Computed values

| Formula | Symmetry | System | Method | Remark | top zone-centre optical mode [cm-1] |
|---|---|---|---|---|---|
| CdCuOS | P4/nmm | under biaxial strain of +1.5% in the (100) plane, other dimensions fixed | SevenNet-0 (machine-learned potential) | without LO-TO splitting | 511 |